Hf$_2$AlC MAX phase, (11$\bar{2}$0) surface plane, 8.1 Å thin film by N12 (remark: doubtful: it includes the strain energy of another functional's geometry) -> surface energy γ 2.63 J/m2
Co1 Ti4 Zr1 (space group #123) by HSE -> total magnetic moment per atom 0.07 μB/atom
Cl1 Cs1 H1 Rb1 (space group #160), (11$\bar{2}$0) surface plane, 6.8 Å thin film by GGA-PBEsol -> valence band maximum below the vacuum level 3.53 eV
Co4 Ge6 Sr1, slab cut parallel to the (001) plane, ≈8-Å-thick layer with the outermost Ge substituted by Pb, indices in the ordered crystal's lattice basis by GGA-PBEsol -> avg. NN distance r$_{NN}$ 2.438 angstrom, thickness t measured between outermost atomic centres 8.797 angstrom, substituent–host NN distance in the slab 2.732 angstrom